MgZn2CrN4 (No. 31), substitutional Ga on the Zn site, sublattice concentration 1/8
functional: mBEEF
M_tot per cell: 1 μ_B
maximum local spin moment: 0.826 μ_B

K2CuNbSe4 (No. 70), (010)-oriented surface, 16.7 Å thick film
functional: r²SCAN+rVV10
surface energy γ: 0.34 J m-2

Cr4Al3 (No. 139), substitutional Zn on the Al site (next to 8 Al and 6 Cr), sublattice concentration 1/15
functional: r²SCAN
remark: doubtful
DOS within ~0.4 eV of E_F: 0.360 states/eV per atom
spin polarization around the Fermi energy: 35.90 %
M_tot per cell: 3.912 μ_B
maximum local spin moment: 1.952 μ_B

Al6N3P2As (Pm), neutral N-on-P antisite (site 1 of 2), 24-atom cell
functional: PBEsol
DOS within ~0.4 eV of E_F: 0.057 states/eV per atom

Y2Se2Te (No. 71), substitutional P on the Te site, sublattice concentration 1/7
functional: HSE06
energy of substitution: 1.89 eV

MoO3-II (P21/m), Ga substituting for Mo, 1 in 8
functional: rVV10
energy of substitution: 4.92 eV

SrRu2Ge2 (No. 70)
functional: PET-MAD-S 1.6 (machine-learned potential)
formation energy: -0.55 eV atom⁻¹

Cs2CaCd2Te4 (No. 2), substitutional Rb on the Cs site, sublattice concentration 1/8
functional: HSE03+SOC
calculated maximum gap around the Fermi energy: 1.915 eV
calculated HOMO-LUMO energy gap ΔE_HL: 1.915 eV